K on a lattice site in cubic columbium (Nb) (Im-3m) was studied in r²SCAN (remark: not checked against measurements), where its solution energy (against bulk K) equals 5.45 eV.
An N atom (bonded to H, C and Si; accepting an H bond from O, donating an H bond to O) of intact adsorbed SiH2(NHtBu)2 on dried a-SiO2 with strained, exposed Si atoms and 1.4 free OH groups per nm² (θ = 0.69 nm⁻²) was studied in r²SCAN+rVV10 (remark: one small patch, and a learned potential made the glass; the surface is metastable, as it has a lower form), where its bond length N-H equals 1.02 Å, its bond length N-C equals 1.49 Å, its bond length N-Si equals 1.72 Å, its hydrogen-bond length from H to its acceptor (accepted from O) equals 1.90 Å, its hydrogen-bond length from H to its acceptor (donated to O) equals 2.26 Å and its height above the adsorbate-free surface's top heavy atom equals 1.2 Å.
Dissolved Re in RuSi (Pm-3m) (rich limits set by the pure elements or spontaneous vacancies, ignoring other compounds) was studied in optB86b-vdW on r²SCAN geometries (remark: the same calculation in r2SCAN missed its lab check), where its equilibrium activation energy of diffusion by Ru vacancies, from its most stable site (Ru-rich) equals 5.59 eV and its equilibrium activation energy of diffusion by Ru vacancies, from its most stable site (Si-rich) equals 4.99 eV.
A pair made of Ti on the Hf site and In on the Hf site in monoclinic hafnium(IV) oxide (P21/c) (charge 0, spin 1/2, about C1 symmetry, nucleus: O with 3 Hf at 2.04 to 2.15 Å, 2.67 Å from the atom with the most spin) was studied in HSE (remark: a lower, rearranged state exists), where its principal ¹⁷O hyperfine value (smallest in size) equals -1.00 MHz, its principal ¹⁷O hyperfine value (middle in size) equals -1.16 MHz, its principal ¹⁷O hyperfine value (largest in size) equals -26.7 MHz and its core-polarization part of the isotropic ¹⁷O hyperfine coupling equals 7.07 MHz.
Pt on the Zr site in monoclinic zirconium(IV) oxide (charge -3, spin 1/2, about C1 symmetry, nucleus: O with 3 Zr at 2.10 to 2.19 Å and 1 Pt at 2.33 Å, 2.33 Å from the atom with the most spin) was studied in HSE (remark: this charge is never the stable one), where its net p spin on the atom (in its PAW sphere) equals 0.117 electrons.
Within r²SCAN+rVV10, the band of the in-plane vibration of H bonded to three Mo (the lower in wavenumber of 2 such; one mode per cell) at the reacting site after the step N2H4 → NHNH2* + H* (N2H4 dissociates at a bond to H) on Mo(110) covered by half a monolayer of O in 3-fold hollow sites with (2×1) periodicity (1.1 nm² supercell) (remark: such values missed their lab check in r2SCAN+rVV10; the product may have lower forms) is found to have a harmonic wavenumber of 478 cm-1 and a harmonic wavenumber with D in place of H of 340 cm-1.
Co on La's site in hexagonal La2O3 (P-3m1) (charge -2, spin 1, about C1 symmetry, nucleus: O with 1 Co at 2.29 Å and 5 La at 2.54 to 2.84 Å, 2.29 Å from the atom with the most spin) was studied in HSE, where its principal ¹⁷O hyperfine value (smallest in size) equals -9.03 MHz, its principal ¹⁷O hyperfine value (middle in size) equals -9.42 MHz, its principal ¹⁷O hyperfine value (largest in size) equals -18.6 MHz and its core-polarization part of the isotropic ¹⁷O hyperfine coupling equals 2.11 MHz.
An O atom (bonded to 1 In and 2 Zn; 3.03 Å from the defect) at an O vacancy holding one H (charge -1; as H on metal; the missing O was bonded to 1 In, 1 Ga and 2 Zn; nearest metals Ga at 1.9 Å, Zn at 2.1 Å, In at 2.4 Å, Zn at 2.6 Å and In at 3.3 Å) in amorphous InGaZnO_x (In/Ga/Zn molar ratio 1/1/4) was studied in r²SCAN (remark: such values missed their lab check; a learned potential made the glass; it may ionize in a larger cell; metals trap two of the electrons, and in HSE06 such forms are almost never as stable as charge +1), where its quadrupole coupling C_Q of ¹⁷O equals 5.57 MHz and its field-gradient asymmetry η equals 0.59.
Within r²SCAN on r²SCAN+rVV10 geometries, an O atom (in C11H10Co2O5; bonded to C; O-C 1.16 Å; one of 4 alike) of the adsorbed product of the step CCTBA → CO* + C11H10Co2O5* (CCTBA dissociates at its Co-C bond) on pristine copper (111) substrate (θ = 1.14 nm⁻²) (remark: the product may have lower forms) is found to have a Bader charge of O (ground state) of -1.17 e, a Bader charge of O (with the core hole, counting its charge) of -0.75 e, an adsorbate's gain of Bader electrons with the core hole (which overstates the charge transfer) of 0.84 and a range of the initial-state O 1s shifts over the like atoms (highest less lowest) of 0.32 eV.
Ir(EtCp)(cod) adsorbed on Ir(211) precovered with 7.7 NH per nm² (1.82 nm² cell, cod: 1,5-cyclooctadiene) was studied in rev-vdW-DF2 (remark: an adsorbed state may be short-lived), where its longest C-C bond length within the adsorbate equals 1.54 Å and its longest Ir-C bond length within the adsorbate equals 2.30 Å.
Within harmonic transition-state theory on RPBE//rev-vdW-DF2, MoCl4* dissociation into MoCl3* and Cl* on Si-terminated Mo3Si(110) with 5.9 preadsorbed I atoms per nm² (1.35 nm² surface supercell) (remark: may be too fast, as any rise to the separated fragments isn't counted) is found to have a log10 of the reaction probability per collision from the gas (300 °C, if the layer doesn't block it) of -22.8.
Within HSE06 on r²SCAN geometries, an O atom (bonded to 1 In and 3 Zn at 1.95 to 2.25 Å) in amorphous InGaZnO_x (In/Ga/Zn molar ratio 3/2/1) (quenched structure 7, no defects) (remark: such values missed their lab check; a learned potential made the glass; the sign means little, as η is near 1) is found to have a quadrupole coupling C_Q of ¹⁷O of -2.08 MHz.
An H on metal at an O vacancy holding two H (charge 0) in amorphous In-Zn oxide (In:Zn = 1:2) was studied in HSE06 on r²SCAN geometries (remark: such values missed their lab check, which had only other elements; a learned potential made the glass; some sites include a lasting rearrangement of the glass), where its size of the quadrupole coupling C_Q of ²H (mean over 16 sites) equals 0.052 MHz, its size of the quadrupole coupling C_Q of ²H (lowest of 16 sites) equals 0.037 MHz, its size of the quadrupole coupling C_Q of ²H (highest of 16 sites) equals 0.099 MHz, its scatter (1σ) of the size of the quadrupole coupling C_Q of ²H (over 16 sites) equals 0.014 MHz, its size of the quadrupole coupling C_Q of ²H (mean over the 8 sites where it's bonded to 1 In and 1 Zn) equals 0.056 MHz and its size of the quadrupole coupling C_Q of ²H (mean over the 3 sites where it's bonded to 1 In and 2 Zn) equals 0.051 MHz.
The band of the skeletal bend at Mo bonded to four N (mixed with the skeletal bend at N bonded to two C and Mo; 2 modes per cell) at the reacting site after the step N-H* + Mo(NtBu)2(NMe2)2 → N-Mo(NtBu)2(NMe2)* + HNMe2 on β-Si3N4(0001) covered with NH2 (6.0 nm⁻²) and NH (6.0 nm⁻²) (1.5 nm² supercell) was studied in r²SCAN+rVV10 (remark: not checked against measurements; the product may have lower forms; less sure, as it couples to atoms that were held), where its infrared intensity (per cell, field normal to the surface) equals 1.9 km/mol.
Cr on the Al site in w-aluminium nitride (charge +1, spin 1, about C3v symmetry, nucleus: Al with 4 N at 1.88 to 1.93 Å, 3.11 Å from the atom with the most spin, mean of 3 alike) was studied in HSE, where its quadrupole coupling eQVzz/h of ²⁷Al equals 3.63 MHz, its field-gradient asymmetry η equals 0.60, its net spin on the atom (in its Voronoi cell) equals 0.005 electrons, its net s spin on the atom (in its PAW sphere) equals 0.001 electrons, its net p spin on the atom (in its PAW sphere) equals 0.002 electrons and its net d spin on the atom (in its PAW sphere) equals 0.001 electrons.
An ordered monolayer of the thiol C10H5F17S (R-SH → RS* + ½ H2, R = 1H,1H,2H,2H-perfluorodecyl) on bare TiC(100) surface (2.68 × 10¹⁴ molecules/cm², 1 per cell) was studied in optB88-vdW on rev-vdW-DF2 geometries (remark: this kind of calculation missed its lab check; such changes were mostly too negative; noisy by about 0.05 eV), where its change in work function on coating equals -0.12 eV.
gaseous PtOCl (name: chlorooxoplatinum) was studied in binary-encounter-Bethe (BEB) theory on Hartree-Fock orbitals with an ωB97M-V threshold (remark: not checked against measurements; its ionization threshold is unsure; Hartree-Fock's electronic state differs from DFT's, so it's rougher; a ground state's spin is unsure; spin-contaminated), where its total electron-impact ionization cross section at 12 eV equals 0.116 Å² and its total electron-impact ionization cross section at 15 eV equals 0.896 Å².
Within r²SCAN, Li at an interstitial site in ZB gallium monoarsenide (charge +1, Td symmetry, local vibrational mode: the only one, 3-fold degenerate) is found to have an isotope shift of the harmonic wavenumber (⁶Li in place of ⁷Li at the defect's Li) of 26.5 cm-1.
Within r²SCAN with a full core hole, an O atom (neighbours Zn at 1.94 Å (which has 4 O), In at 2.17 Å (5 O), In at 2.23 Å (6 O), In at 2.29 Å (6 O)) in amorphous InGaZnO_x (In/Ga/Zn molar ratio 2/2/1) (non-defective cell, melt-quench realization 1, spectrum broadened by 1 eV, photon energies calibrated using the experimental ZnO peak) (remark: not checked against measurements; a learned potential made the glass) is found to have a peak cross-section of the O K-edge absorption (1st of 3 peaks) of 0.94 Mb, a peak cross-section of the O K-edge absorption (2nd of 3 peaks) of 0.80 Mb and a peak cross-section of the O K-edge absorption (3rd of 3 peaks) of 0.84 Mb.
Within r²SCAN+rVV10, the reaction Ge-Se + H2O → Ge-OH + H-Se of one molecule with one Ge-Se bond in GeSe glass (at one 2.47 Å bond picked as typical, with the attacked Ge bonded to 2 Se and 2 Ge, and the leaving Se to 3 Ge at angles of 111° and 116° to the bond) (remark: a learned potential made the glass) is found to have a zero-point correction to the energy of the molecule beside the bond before it reacts (relative to the free gas and the empty glass) of 0.06 eV, a zero-point correction to the transition-state energy (relative to the free gas and the empty glass) of -0.07 eV and a zero-point correction to the reaction energy (from the free gas and the empty glass) of -0.03 eV.
Within transition-state theory on r²SCAN+rVV10, one H2 molecule in SnO2 glass (at one cell's bottleneck, in a ring of 4 Sn and 4 O atoms, centred 1.57 Å from the nearest atom of the undisturbed glass, closest contact H to O 1.82 Å) (remark: not checked against measurements; a learned potential made the glass; bonds of the glass change; for the intact gas, which may also react with the glass; uncertain by an order of magnitude or more; a real film may be far more permeable) is found to have a log10 of the permeability in mol/(m s Pa) (that cell's, dilute gas, 25 °C) of -49.1, a log10 of the permeability in mol/(m s Pa) (that cell's, dilute gas, 200 °C) of -36.0 and a log10 of the permeability in mol/(m s Pa) (that cell's, dilute gas, 400 °C) of -29.3.
an O vacancy with added 2 F near the interface of SiO2 on Si0.75Ge0.25(001) strained to Si (0.4 Å into the amorphous SiO2 from interface 1) was studied in HISS (remark: one site in one model; shallow levels aren't counted), where its stable charge across the gap of Si0.75Ge0.25 equals 0.00 e.
Within rev-vdW-DF2, an ordered monolayer of C6H6O (R-OH → RO* + H*, R = phenyl, H* on a surface anion) on bare GaN(10-10) surface (2.43 × 10¹⁴ molecules/cm², 2 per cell) (remark: this kind of calculation missed its lab check; such changes were mostly too negative) is found to have a change in work function on coating (the step in the vacuum level, with no band bending) of -0.86 eV.
Ordered Ga-for-Ru substitution (1 per 16 Ru sites) in elemental ruthenium (Ru) (P63/mmc) (neutral Ru15Ga supercell, space group P-6m2, uniaxial tension along [0001], all other stress components relaxed) was studied in r²SCAN (remark: run without spin, though a magnetic state lies lower at the highest stress), where its distance between the Ru-Ru neighbours that the load stretches most (at 0% tensile strain) equals 2.636 Å, its distance between the Ru-Ru neighbours that the load stretches most (at 1% tensile strain) equals 2.651 Å, its distance between the Ru-Ru neighbours that the load stretches most (at 2.5% tensile strain) equals 2.676 Å, its distance between the Ru-Ru neighbours that the load stretches most (at 5% tensile strain) equals 2.721 Å, its distance between the Ru-Ru neighbours that the load stretches most (at 7.5% tensile strain) equals 2.784 Å and its distance between the Ru-Ru neighbours that the load stretches most (at 10% tensile strain) equals 2.887 Å.